Within HSE06 on r2SCAN geometries, an O atom (bonded to 1 Ga and 2 Zn; 3.41 Å from the defect) at an O vacancy holding one H (charge -1; as H on metal; the missing O was bonded to 2 In and 2 Zn; nearest metals Zn at 1.6 Å, In at 1.9 Å, Zn at 2.3 Å, In at 2.8 Å and Zn at 3.5 Å) in amorphous In-Ga-Zn oxide (In:Ga:Zn = 1:1:2) (remark: such values missed their lab check; a learned potential made the glass; metals trap two of the electrons, and in HSE06 such forms are almost never as stable as charge +1; the sign means little, as η is near 1) is found to have an oxygen-17 quadrupolar coupling C_Q of -4.40 MHz. Within optB88-vdW//rev-vdW-DF2, SiH$_{3}$F adsorbed on Si-terminated TiSi$_{2}$(111) (Strukturbericht C54) (remark: the same calculation in rev-vdW-DF2 missed its lab check; some starts fell apart, so it may be short-lived) is found to have an E$_{ads}$ (negative if bound) of -0.38 eV and a formation energy E$_{f}$ with respect to gaseous HF, SiH$_{4}$ and H$_{2}$ of -1.55 eV. The reaction N-H* + SiH2(NEt2)2 → N-SiH(NEt2)2* + H2 (SiH2(NEt2)2 = bis(diethylamino)silane) on a-Si$_{3}$N$_{4}$ slab terminated by NH$_{2}$ (4.3 nm⁻²) and NH (4.3 nm⁻²) (in-plane cell area 2.33 nm², pressure of the gas 10 Pa) was studied in transition-state theory on ωB97M-V//r2SCAN+rVV10 (remark: r2SCAN+rVV10 missed its lab check on sticking probabilities; its edge-sharing tetrahedra may be unusually reactive; one patch of a glass that a learned potential made; the slab has a lower form; with estimated vibrations), where its log10 of the forward rate constant from the adsorbed state (s⁻¹) at 250 °C equals -2.8. Within r2SCAN + a Boltzmann size-effect model, Pt2Mo-type Ni$_{2}$V (J ∥ [1-10] on (111), single crystal, Fuchs-Sondheimer-type diffuse surfaces with p = 0) (remark: not checked against measurements; its bulk resistivity comes from a calculation that missed its lab check) is found to have a square-wire resistivity at 295 K and 5 nm linewidth of 23.2 μΩ-cm, a square-wire resistivity at 295 K and 10 nm linewidth of 17.6 μΩ-cm and a square-wire resistivity at 295 K and 20 nm linewidth of 14.8 μΩ-cm. A Zn atom (bonded to 5 O; 3.44 Å from the defect) at interstitial H (charge +1; as a hydroxyl; nearest metals Zn at 2.3 Å, Ga at 2.4 Å, Zn at 2.4 Å, In at 2.6 Å and Zn at 2.7 Å) in amorphous InGaZnO$_{4}$ cooled from the melt at 3 K/ps was studied in LAK on r2SCAN geometries (remark: such values missed their lab check; a learned potential made the glass), where its C_Q(⁶⁷Zn) equals 27.5 MHz. Within r2SCAN+rVV10, RuO4 adsorbed on a full inhibitor layer of N,N-dimethylaniline (bound by PhNMe2 → C8H10N* + ½ H2; 1.9 per nm²) on clean Ru(0001) (1.57 nm² supercell) is found to have a nearest-neighbour distance from the molecule's O to surface Ru of 1.97 Å, a precursor Ru height above the top non-hydrogen atom of the undisturbed layer of 0.4 Å and a q$_{Bader}$ of the adsorbed molecule of -1.22 e. Cl substituting for W in an off-center position in Al$_{5}$W (space group P6$_{3}$22, no. 182) was studied in DFT (r2SCAN) (remark: not checked against measurements), where its formation energy above that of the most favorable Cl site, at the Al-rich extreme where the formation energy of a native defect falls to zero equals 0.00 eV, its formation energy above that of the most favorable Cl site, at the W-rich extreme where the formation energy of a native defect falls to zero equals 2.00 eV and its formation energy relative to the most stable Cl site, at the midpoint of the chemical potential range equals 0.41 eV. Within transition-state theory on rev-vdW-DF2//r2SCAN+rVV10, the reaction SiH2Cl* → SiH* + HCl(g) (elimination from an adsorbed fragment; the group's Cl leaves with one of its own H atoms) at the two atoms of one dimer (Si-SiH2Cl and Si-H) on otherwise H-covered Si(001)-2×1 (2.36 nm² cell) (remark: not checked against measurements) is found to have a log10(k/s⁻¹) from the start of the reaction path at 400 °C of -5.6, a log10(k/s⁻¹) from the start of the reaction path at 600 °C of -1.1, a log10(k/s⁻¹) from the start of the reaction path at 800 °C of 1.7 and a log10(k/s⁻¹) from the start of the reaction path at 1000 °C of 3.6.